First-principles data

Formula & Functional & Oxygen coverage θ$_O$ [ML] \\
\hline
oxygen on Ru(0001), after 1000 L of O2 at 700 K & kinetic Monte Carlo on BEEF-vdW (VASP) & 0.82 \\
O/W(110) system after a total O$_2$ exposure of 300 L at T = 600 K & kinetic Monte Carlo on PET-MAD (a learned potential) & 0.77 \\
monolayer Pt/Ru(0001) surface with oxygen adsorbed from 1 L of O$_2$ at 350 K & kinetic Monte Carlo on PET-MAD (a learned potential) & 0.28 \\
monolayer Pt/Ir(111) surface with oxygen adsorbed from 30 L of O$_2$ at 400 K & kinetic Monte Carlo on r2SCAN (our DFT code) & 0.00 \\
O/Rh(111) system after a total O$_2$ exposure of 30 L at T = 200 K & kinetic Monte Carlo on PET-MAD (a learned potential) & 0.86 \\
oxygen on Nb(110), after 30 L of O2 at 400 K & kinetic Monte Carlo on PET-MAD (a learned potential) & 0.84 \\
oxygen on Pt(111), after 300 L of O2 at 600 K & kinetic Monte Carlo on BEEF-vdW (VASP) & 0.028 \\
oxygen on Mo(110), after 1 L of O2 at 450 K & kinetic Monte Carlo on the mean of r2SCAN and BEEF-vdW & 0.095 \\
monolayer Pd/Au(111) surface with oxygen adsorbed from 1 L of O$_2$ at 600 K & kinetic Monte Carlo on PET-MAD (a learned potential) & 0.26 \\
oxygen on Ir(111), after 1000 L of O2 at 350 K & kinetic Monte Carlo on r2SCAN (our DFT code) & 0.56 \\